- Zr4NiP (P4/mcc): r²SCAN absorption of a small sphere in water (400 to 700 nm) 15 μm²/μm³, absorption of a small sphere in water (700 to 1350 nm) 4.8 μm²/μm³
- VW (P21/m): r²SCAN interband ε2 (3 eV) 20, interband ε2 (5 eV) 21